First-principles data

The removal of one surface atom as InCl3(g) on bixbyite-type In2O3(111) prehydroxylated with 3.4 OH/nm² in bridge sites, after uptake of 3.4 HCl/nm² (1.78 nm² surface cell) was studied in rev-vdW-DF2//r²SCAN+rVV10 (remark: not checked against measurements; a rebuilt layer, which a real surface needn't reach; an upper bound), where its removal energy (at the easiest site found, with any ligands taken from the surface) equals 3.47 eV.

Within HSE06//r²SCAN+rVV10, the removal of one surface atom as NH3(g) on GaN(0001), with OH on three in four of the top Ga atoms and H2O on the rest, after adsorbing 7.6 HF per nm² (1.05 nm² cell) (remark: not checked against measurements; a rebuilt layer, which a real surface needn't reach; an upper bound; the polar slab has an unscreened field; the starting surface has a lower form) is found to have a removal energy (at the easiest site found, with any ligands taken from the surface) of 0.31 eV.

Within RPBE//r²SCAN+rVV10, the removal of one surface atom as RuF5(g) on F/RuAl(110) with 16.0 F atoms nm⁻² adsorbed on the originally clean surface (1.00 nm² surface cell) (remark: not checked against measurements; a rebuilt layer, which a real surface needn't reach; an upper bound; r2SCAN+rVV10's magnetism here may be an artefact) is found to have a removal energy (at the easiest site found, with any ligands taken from the surface) of 10.09 eV.

The removal of one surface atom as Ni(g) on N/NiAl(110) with 8.7 N atoms nm⁻² adsorbed on the originally clean surface (0.92 nm² surface cell) was studied in RPBE//r²SCAN+rVV10 (remark: not checked against measurements; a rebuilt layer, which a real surface needn't reach; an upper bound; r2SCAN+rVV10's magnetism here may be an artefact; this coverage is unstable against its neighbours, or a lower structure was missed), where its removal energy (at the easiest site found, with any ligands taken from the surface) equals 4.09 eV.

The removal of one surface atom as ZnCl2(g) on Cl-substituted a-InGaZnO4 (initially bare, 7.7 O nm⁻² replaced, 2 Cl for each) (1.16 nm² surface cell) was studied in HSE06//r²SCAN+rVV10 (remark: not checked against measurements; a rebuilt layer, which a real surface needn't reach; an upper bound; one patch of a glass that a learned potential made), where its removal energy (at the easiest site found, with any ligands taken from the surface) equals 1.03 eV.

The removal of one surface atom as ZnCl2(g) on originally bare (10-10) face of wurtzite-type ZnO after uptake of 4.5 HCl molecules per square nanometer (1.34 nm² surface cell) was studied in rev-vdW-DF2//r²SCAN+rVV10 (remark: not checked against measurements; an upper bound), where its removal energy (at the easiest site found, with any ligands taken from the surface) equals 3.04 eV.

The removal of one surface atom as MoBr4(g) on clean Mo(110) surface after uptake of 10.7 Br atoms/nm² (0.84 nm² surface cell) was studied in rev-vdW-DF2//r²SCAN+rVV10 (remark: not checked against measurements; an upper bound), where its removal energy (at the easiest site found, with any ligands taken from the surface) equals 2.98 eV.

Within rev-vdW-DF2//r²SCAN+rVV10, the removal of one surface atom as H2O(g) on (-111) surface of monoclinic ZrO2, bare at first, then loaded with 10.5 HF per nm² (1.33 nm² surface cell) (remark: not checked against measurements; a rebuilt layer, which a real surface needn't reach; an upper bound) is found to have a removal energy (at the easiest site found, with any ligands taken from the surface) of 0.93 eV.

The removal of one surface atom as SiF2(g) on HF adsorbed on clean Si(100)-p(2×2) with tilted dimers, 3.4 molecules nm⁻² (1.18 nm² surface cell) was studied in HSE06//r²SCAN+rVV10 (remark: not checked against measurements; an upper bound), where its removal energy (at the easiest site found, with any ligands taken from the surface) equals 5.12 eV.

The removal of one surface atom as Si(g) on 4H-SiC(0001), with one H on each top Si atom, after adsorbing 12.2 O per nm² (0.98 nm² surface cell) was studied in HSE06//r²SCAN+rVV10 (remark: not checked against measurements; a rebuilt layer, which a real surface needn't reach; an upper bound; on the hexagonally stacked one of this polytype's two terraces), where its removal energy (at the easiest site found, with any ligands taken from the surface) equals 12.84 eV.

Within rev-vdW-DF2//r²SCAN+rVV10, the removal of one surface atom as H2O(g) on restructured a-Ta2O5 with OH groups after adsorption of 0.8 HF molecules per nm² (1.27 nm² surface cell) (remark: not checked against measurements; an upper bound; one patch of a glass that a learned potential made) is found to have a removal energy (at the easiest site found, with any ligands taken from the surface) of 1.04 eV.

Within r²SCAN+rVV10, the removal of one surface atom as Pd(g) on clean Pd(111) surface after uptake of 3.8 H atoms/nm² (0.79 nm² surface cell) (remark: not checked against measurements; an upper bound; its electronic state is in doubt; r2SCAN+rVV10's magnetism here may be an artefact) is found to have a removal energy (at the easiest site found, with any ligands taken from the surface) of 5.55 eV.

The removal of one surface atom as RuF4(g) on initially bare Ru(0001), after adsorbing 23.8 F per nm² (0.76 nm² cell) was studied in rev-vdW-DF2//r²SCAN+rVV10 (remark: not checked against measurements; a rebuilt layer, which a real surface needn't reach; an upper bound), where its removal energy (at the easiest site found, with any ligands taken from the surface) equals 1.62 eV.

The removal of one surface atom as GeF(g) on initially bare Ge(100), with buckled dimers (p(2×2)), after adsorbing 3.1 F per nm² (1.28 nm² cell) was studied in HSE06//r²SCAN+rVV10 (remark: not checked against measurements; an upper bound), where its removal energy (at the easiest site found, with any ligands taken from the surface) equals 4.05 eV.

The removal of one surface atom as PtCl2(g) on clean Pt(110) surface after uptake of 18.4 Cl atoms/nm² (0.87 nm² surface cell) was studied in rev-vdW-DF2//r²SCAN+rVV10 (remark: not checked against measurements; a rebuilt layer, which a real surface needn't reach; an upper bound), where its removal energy (at the easiest site found, with any ligands taken from the surface) equals 3.19 eV.

Within rev-vdW-DF2//r²SCAN+rVV10, the removal of one surface atom as H2O(g) on α-quartz SiO2(0001) with 9.7 geminal silanols per nm², after adsorbing 2.8 HF per nm² (1.44 nm² cell) (remark: not checked against measurements; an upper bound) is found to have a removal energy (at the easiest site found, with any ligands taken from the surface) of 0.59 eV.

Within RPBE//r²SCAN+rVV10, the removal of one surface atom as SnCl4(g) on Cl-substituted rutile SnO2(110) (initially bare, 3.1 O/nm² replaced, 2 Cl per O) (1.29 nm² surface cell) (remark: not checked against measurements; an upper bound; sensitive to the slab's thickness) is found to have a removal energy (at the easiest site found, with any ligands taken from the surface) of 1.17 eV.

The removal of one surface atom as SiF4(g) on 2×1-reconstructed Si0.5Ge0.5(100) surface, one Cl per dimer atom, after 4.9 Cl per square nanometre are replaced by F (1.23 nm² surface cell) was studied in r²SCAN+rVV10 (remark: not checked against measurements; a rebuilt layer, which a real surface needn't reach; an upper bound; one random arrangement of the alloy), where its removal energy (at the easiest site found, with any ligands taken from the surface) equals 1.68 eV.

The removal of one surface atom as Cu(g) on initially bare Cu(110), after adsorbing 5.6 N per nm² (0.72 nm² cell) was studied in RPBE//r²SCAN+rVV10 (remark: not checked against measurements; a rebuilt layer, which a real surface needn't reach; an upper bound), where its removal energy (at the easiest site found, with any ligands taken from the surface) equals 3.52 eV.

Within RPBE//r²SCAN+rVV10, the removal of one surface atom as LaCl3(g) on reconstructed hydroxylated (0001) surface of hexagonal La2O3, carrying OH groups, following adsorption of 6.7 HCl per nm² (1.20 nm² surface cell) (remark: not checked against measurements; a rebuilt layer, which a real surface needn't reach; an upper bound) is found to have a removal energy (at the easiest site found, with any ligands taken from the surface) of 2.92 eV.

The removal of one surface atom as AlO(g) on clean Al(110) surface after uptake of 8.9 O atoms/nm² (0.90 nm² surface cell) was studied in rev-vdW-DF2//r²SCAN+rVV10 (remark: not checked against measurements; a rebuilt layer, which a real surface needn't reach; an upper bound), where its removal energy (at the easiest site found, with any ligands taken from the surface) equals 5.55 eV.

Within HSE06//r²SCAN+rVV10, the removal of one surface atom as NH3(g) on initially bare AlN(10-10), after adsorbing 4.3 HF per nm² (0.93 nm² cell) (remark: not checked against measurements; an upper bound) is found to have a removal energy (at the easiest site found, with any ligands taken from the surface) of 6.28 eV.

The removal of one surface atom as H2O(g) on rearranged form of fluorinated β-Ga2O3(010), with terminal F and bridging F, after adsorbing 4.4 HF per nm² (1.37 nm² cell) was studied in r²SCAN+rVV10 (remark: not checked against measurements; a rebuilt layer, which a real surface needn't reach; an upper bound), where its removal energy (at the easiest site found, with any ligands taken from the surface) equals 1.85 eV.

Within r²SCAN+rVV10, the removal of one surface atom as MgCl2(g) on formerly bare MgO(100) after exchanging 5.7 O per nm² for Cl at 2 Cl per O (1.41 nm² surface cell) (remark: not checked against measurements; a rebuilt layer, which a real surface needn't reach; an upper bound) is found to have a removal energy (at the easiest site found, with any ligands taken from the surface) of 3.28 eV.